compound; case; functional; net magnetic moment [μB per atom]
beta-manganese pyrovanadate; -2.4% equibiaxial strain in (001); r²SCAN+SOC; 0.91